HSE06 on r2SCAN+rVV10 geometries gives P42/nmc tetragonal HfO2 containing 25% zirconium on the metal sites (stress-free, one quasi-random Hf24Zr8O64 cell) (remark: the same calculation in r2SCAN+rVV10 missed its lab check) a ΔE vs. Pca2_1 of 65.6 meV per formula unit.
detailed balance with unit sticking on r2SCAN+rVV10//rev-vdW-DF2 gives the HN(CH3)2 adsorbate on the Co/Si-terminated CoSi2(110) facet (remark: the same calculation in rev-vdW-DF2 missed its lab check on binding energies) a log10 of the desorption rate constant in s⁻¹ at 200 °C of 3.7, a log10 of the desorption rate constant in s⁻¹ at 300 °C of 6.0 and a log10 of the desorption rate constant in s⁻¹ at 400 °C of 7.6.
harmonic transition-state theory on r2SCAN+rVV10//rev-vdW-DF2 predicts that CH2CCH(ads) → CHCCH(ads) + H(ads) on Si-terminated PtSi(011) (axes b < a < c) (remark: the same calculation in rev-vdW-DF2 missed its lab check on barriers) has a base-10 logarithm of the forward reaction rate constant in s⁻¹ at 200 °C of 3.5, a base-10 logarithm of the forward reaction rate constant in s⁻¹ at 300 °C of 5.2, a base-10 logarithm of the forward reaction rate constant in s⁻¹ at 400 °C of 6.4 and a lg(k_rev/s⁻¹) at 300 °C, site-normalised, unit coverages of -1.1.
RPBE on rescaled r2SCAN geometries predicts that S trapped at a vacancy of Cu in Al2Cu (No. 140) (S next to 5 Al and 1 Cu, one Al atom moved from its own site to a site of Cu, including the vacancy's formation, S taken from S2 gas, removed Cu referred to the pure element) (remark: not checked against measurements) has an energy of solution ΔE_sol (ZPE not included) of 0.51 eV and a heat of solution with the ZPE correction calculated in r2SCAN of 0.53 eV.
PBE0-D3(BJ) gives the gas-phase reaction TiCl3(OEt) → TiHCl3 + MeCHO a size of the imaginary frequency along the reaction coordinate at the transition state of 131 1/cm, an interatomic distance between carbon and hydrogen in the transition state, for the bond that breaks of 2.211 angstrom, an interatomic distance between titanium and oxygen in the transition state, for the bond that breaks of 2.134 angstrom and a r‡(Ti···H), forming of 1.697 angstrom.
DD-r2SCAN + one-dimensional multiphonon theory with HSE06 coupling gives Ge_Al in wurtzite AlN (No. 186) (net spin 0 μB at charge +1 and 1 μB at charge 0) (remark: one charge is never the lowest (negative U); from an extrapolated curve; other routes probably dominate; near or past the s-wave limit, so it only shows fast capture; such values missed their lab check badly, and real capture can be far faster) a direct NMP electron capture cross section, 300 K, charge state +1 of 3.9e-13 cm².
r2SCAN meta-GGA gives As_Si in beta-Si3N4 (No. 176) (charge -3) an avg. Bader charge (2 N sites, 1.6 Å from defect center) of -2.04 e, a q_Bader(N) for one atom 2.3 Å from the defect center of -2.20 e, a q_Bader(Si) for one atom 2.6 Å from the defect center of 3.02 e, a q_Bader(N) for one atom 2.8 Å from the defect center of -2.20 e, an avg. Bader charge (2 Si sites, 2.8 Å from defect center) of 3.08 e and a q_Bader(Si) for one atom 2.9 Å from the defect center of 3.08 e.
ωB97X-D3(BJ) gives gaseous Cr(PF3)⁺ (sextet, cation of: (trifluorophosphine)chromium) a stockholder (Hirshfeld) charge on Cr of 0.70 e, a PF3 Hirshfeld charge of 0.30 e, a spin population (Hirshfeld) of the chromium atom of 4.88 and a Hirshfeld spin population on the trifluorophosphine ligand of 0.12.
HSE06 hybrid DFT gives the (V_Al + V_O) complex in theta-Al2O3 (No. 12) (charge +1, spin 1, on the Al site with 4 O at a mean 1.77 Å and the O site with 3 Al at a mean 1.83 Å, about C1 symmetry) a N↑ − N↓ summed over all Al atoms of -0.03 electrons and a N↑ − N↓ summed over all O atoms of 2.03 electrons.
rev-vdW-DF2 predicts that Ni(cyclo[CCHCHCHCH])Cp adsorbed on Al/Ni-terminated NiAl(110) has a shortest adsorbate-surface Ni-Ni bond length of 2.46 angstrom, a d_min(Ni–Al), adsorbate Ni to surface Al of 2.68 angstrom, a d_min(C–Ni), adsorbate C to surface Ni of 1.99 angstrom, a d_min(C–Al), adsorbate C to surface Al of 2.23 angstrom, a longest intra-adsorbate Ni-C bond length of 2.16 angstrom and a longest C–C bond in the adsorbed species of 1.48 angstrom.
r2SCAN+rVV10 gives the reaction Ru(tmm)(CO)3 → Ru(tmm)(CO)3* (between the inhibitors; Ru(tmm)(CO)3 = tricarbonyl(trimethylenemethane)ruthenium) at a full inhibitor layer of benzaldehyde (bound by benzaldehyde → C7H5O* + ½ H2; 2.5 per nm²), less one molecule per cell, on clean ruthenium (0001) surface (1.57 nm² cell) (remark: not checked against measurements; the inhibitors move aside, over an unknown barrier) an E(adsorbed products) − E(separated reactants) of -2.83 eV.
transition-state theory on optB88-vdW//r2SCAN+rVV10 predicts that MoO2Cl2 adsorbed on a full inhibitor layer of trimethoxy(propyl)silane (bound by Si(nPr)(OMe)3 → SiC6H15O3* + ½ H2; 1.8 per nm²), less one molecule per cell, on clean platinum (111) surface (1.67 nm² cell) (remark: not checked against measurements; with estimated vibrations) has a molecular desorption activation energy from the local Arrhenius slope at 400 °C of 1.49 eV, a log10 of the first-order rate constant for molecular desorption in s⁻¹ at 250 °C of 3.0, a log10 of the first-order rate constant for molecular desorption in s⁻¹ at 400 °C of 6.3 and a log10 of the first-order rate constant for molecular desorption in s⁻¹ at 550 °C of 8.3.
r2SCAN with semicore states predicts that an O atom (bonded to 1 In, 2 Ga and 1 Zn at 1.98 to 2.16 Å) in amorphous InGaZnO4 cooled from the melt at 270 K/ps (defect-free, quenched sample 6) (remark: such values missed their lab check; a learned potential made the glass; the sign means little, as η is near 1) has a C_Q (e²qQ/h) of ¹⁷O of 3.84 MHz.
PBE0-D3(BJ)//ωB97X-D3(BJ) gives the gas-phase dissociation SiF(OEt) → SiF + OEt (remark: not checked against measurements; a structure keeps a stray imaginary mode) a dissociation energy at 0 K of 4.71 eV.
r2SCAN meta-GGA gives a vacancy of O next to a vacancy of O in α-quartz SiO2 (P3221) (charge +2) (remark: such values missed their lab check; an unsure alignment; the frozen core may make Si's shifts 10 to 20% too large) a ΔE_B(Si 2p) w.r.t. perfect bulk (initial-state approx., 1 atom, 2.5 Å from defect center) of 2.34 eV, a ΔE_B(Si 2p) w.r.t. perfect bulk (initial-state approx., 1 atom, 2.9 Å from defect center) of 2.48 eV, a silicon 2p initial-state core-level shift (CLS) in binding energy with respect to the pristine crystal, for the one atom with the lower value among 2 inequivalent types 3.7 Å from the center of the defect of 1.33 eV, an initial-state ΔE_B(Si 2p) w.r.t. perfect crystal (one atom at r = 3.7 Å from defect center, higher-valued of 2 site types at this r) of 1.50 eV, a ΔE_B(Si 2p) w.r.t. perfect bulk (initial-state approx., 1 atom, 4.8 Å from defect center) of 1.82 eV and a ΔE_B(Si 2p) w.r.t. perfect bulk (initial-state approx., 1 atom, 5.3 Å from defect center) of 2.16 eV.
PBEsol on rescaled r2SCAN geometries gives cleavage through a sheet of As on Si sites in the (100) plane of Si (No. 227) (1.69 As per nm² or 1 per 4 primitive cells of the plane, neutral cell, cut between atomic planes 1.36 Å apart) (remark: not checked against measurements; may be of another magnetic state) a change in relaxed cleavage energy per arsenic atom (energy of segregation from the crystal to the cleaved surface, negative means embrittlement) of -1.23 eV, a relative change in relaxed W_sep vs. the pure crystal of -12.4 % and an ideal work of separation to form two relaxed surfaces of 2.34 J/m^2.
rev-vdW-DF2//PBE0-D3(BJ) predicts that the gas-phase reaction Al(C2H5)2(EtCp) → Al(EtCp) + CH3CH2CH2CH3 (remark: not checked against measurements) has a 298 K enthalpy of reaction of 6.7 kJ mol⁻¹.
optB88-vdW//rev-vdW-DF2 predicts that TiNI3* decomposition to TiI3* + N* on the mixed N–Ti termination of TiN(100) (remark: this method puts whole depositions too far uphill) has an energy change of the surface reaction, each species adsorbed on its own of 2.59 eV.
CCSD(T)//ωB97X-D3(BJ) gives gaseous Zr(SH)2 (name: bis(sulfanyl)zirconium) (remark: not checked against measurements) an anion vertical electron detachment energy (VEDE) of 1.63 eV.
r2SCAN+rVV10 gives the etch step (*GeH)(*Si)2SiH + H2O(g) → (*Si)2SiH(OH) + *GeH2 (H2O breaking the Si-Ge dimer bond) on Si0.5Ge0.5(100)-(2×1), with one H on each dimer atom (at the Si that starts bonded to H at 1.49, Si at 2.35, Si at 2.36 and Ge at 2.46 Å, whose 2.46 Å bond breaks, 1.22 nm² cell) (remark: one random arrangement of the alloy; so low a frequency is only rough) a lower limit of the transition-state imaginary vibrational frequency of 182 1/cm.
r2SCAN + Boltzmann transport with a constant mean free path gives V5SiB2 (I4/mcm) (r2SCAN structure) (remark: this method missed its lab check) an ordinary Hall coefficient R_0 at 295 K in a weak field parallel to a (negative for electron-like carriers) of 4.08 ×10⁻¹⁰ m³/C, a low-field ordinary Hall coefficient R_H at 295 K for B ∥ c of 4.45 ×10⁻¹⁰ m³/C and an orientationally averaged weak-field ordinary Hall coefficient at 295 K of 4.20 ×10⁻¹⁰ m³/C.
r2SCAN+rVV10 predicts that the reaction Si-H + NH3 → Si-NH2 + H2 of one molecule with one Si-H bond in hydrogenated amorphous silicon-carbon alloy (a-SiC:H) with 42 at.% H (model composition Si40C44H60) (at one 1.49 Å bond picked for a low transition state, with the attacked Si bonded to 1 H and 3 C, and the leaving H to 1 Si) (remark: not checked against measurements; the glass is a bond-switching model) has an initial-state energy (molecule next to the bond) referenced to the free gas and the bare glass of -0.37 eV.
RPBE//rev-vdW-DF2 gives H atom transfer from adsorbed CH3OH to the Si-terminated NbSi2(10-12) surface, leaving CH2OH* an energy barrier for the surface reaction from the adsorbed initial state of 1.31 eV and a transition-state energy referenced to the vapor-phase reactant of 1.23 eV.
transition-state theory on rev-vdW-DF2//r2SCAN+rVV10 (no better than guessing on published processes) gives the initial uptake of RuO4 after the inhibitor N,N-dimethylaniline (100 Pa; a full layer wherever it stays) on bare TiN(100) versus amorphous Si3N4 with 4.3 NH2 and 4.3 NH per nm² (precursor at 10 Pa) (remark: this method missed its lab check on sticking probabilities; first steps on ideal surfaces, not a film's selectivity; one patch of a glass that a learned potential made; the limits are for a further step that takes 1 s or no time; the slab has a lower form; this approach missed its lab check on selectivity) a lower limit of log10 of the uptake rate on TiN(100) over that on Si3N4 at 350 °C of 7.8 and an upper-bound log10 uptake-rate ratio TiN(100)/Si3N4 at 350 °C of 10.1.
r2SCAN+rVV10 predicts that homoepitaxial Al cluster of 6 atoms on Al(111) (lowest flat-lying form) has a shortest Al-Al distance in the cluster of 2.68 angstrom, a nearest-neighbor distance to a surface Al atom of 2.72 angstrom, a Hirshfeld-partitioned net spin moment on the supported cluster of 0.0 Bohr magnetons and an adhesion energy of the cluster to the support, without cluster relaxation energy (positive = attractive) of 9.35 eV.
RPBE on r2SCAN+rVV10 geometries gives a single Sc adatom on free-standing monolayer h-BN with an H-terminated six-atom ring vacancy (6 rim atoms, one H each) (remark: not checked against measurements) a through-sheet diffusion barrier from where the atom lands of 0.43 eV.
transition-state theory on r2SCAN-D4//ωB97M-V gives the gas-phase reaction TeI2 + NH3 → TeI(NH2) + HI (remark: not checked against measurements; the saddle lies below the separated products; the barrier from the reactants' complex may be much higher) a log10 of the rate per molecule in s⁻¹ at a co-reactant partial pressure of 100 Pa and 200 °C of -4.3, a log10 of the rate per molecule in s⁻¹ at a co-reactant partial pressure of 100 Pa and 300 °C of -3.2 and a log10 of the rate per molecule in s⁻¹ at a co-reactant partial pressure of 100 Pa and 400 °C of -2.4.
rev-vdW-DF2//r2SCAN+rVV10 predicts that the reaction O-H* + Hf(OtBu)4 → O-Hf(OtBu)3* + tBuOH (Hf(OtBu)4 = tetrakis(tert-butoxo)hafnium) at a full inhibitor layer of ethanol (bound by EtOH + OH* → C2H5O* + H2O; 5.9 per nm²) on amorphous HfO2 with 6.7 OH per nm² (1.19 nm² cell) (remark: not checked against measurements; a lower path may exist; crowded by its periodic images; from a constrained structure, not a true saddle; one patch of a glass that a learned potential made) has a transition-state energy relative to the adsorbed state of 5.99 eV.
HSE06 ΔSCF on r2SCAN geometries predicts that an O atom (neighbours In at 2.11 Å (which has 5 O), In at 2.18 Å (6 O), In at 2.18 Å (6 O), In at 2.46 Å (6 O)) in amorphous InGaZnO_x (In/Ga/Zn molar ratio 2/1/2) (defect-free, quenched sample 2) (remark: not checked against measurements; a learned potential made the glass) has an O 1s core-level shift (CLS) from the mean O binding energy in the pristine film of -0.14 eV.
harmonic transition-state theory on optB88-vdW//rev-vdW-DF2 gives Cl atom transfer from adsorbed SiCl3F to the Si-terminated NiSi2(111) surface, leaving SiCl2F* (remark: the same calculation in rev-vdW-DF2 missed its lab check on barriers) a base-10 logarithm of the forward reaction rate constant in s⁻¹ at 200 °C of 4.5, a base-10 logarithm of the forward reaction rate constant in s⁻¹ at 300 °C of 5.8, a base-10 logarithm of the forward reaction rate constant in s⁻¹ at 400 °C of 6.7, a lg(k_rev/s⁻¹) at 300 °C, site-normalised, unit coverages of -2.3 and a log10 of the reaction probability per gas-surface collision at 300 °C of -6.3.
HSE06 on r2SCAN geometries gives an O atom (bonded to 3 In; 3.51 Å from the defect) at interstitial H (charge -1; as a hydroxyl; nearest metals Zn at 2.7 Å, Ga at 2.7 Å, Zn at 2.7 Å, In at 2.8 Å and In at 3.0 Å) in amorphous InGaZnO_x (In/Ga/Zn molar ratio 4/2/3) (remark: such values missed their lab check; a learned potential made the glass; metals trap two of the electrons, and in HSE06 such forms are almost never as stable as charge +1; includes a lasting rearrangement of the glass) a C_Q (e²qQ/h) of ¹⁷O of 5.84 MHz.
DFT-LDA predicts that a (111) superlattice of perovskite SrTiO3 and CaHfO3 (3 and 1 cation planes in turn, stress-free, space group R3, pseudocubic axes a ≤ b ≤ c) (remark: the same calculation in PBEsol on the r2SCAN+rVV10 structure missed its lab check) has an optical dielectric constant ε_opt (E ∥ a) of 5.60, an ion-clamped dielectric constant along b of 5.60 and an optical-frequency dielectric constant for E ∥ c of 5.62.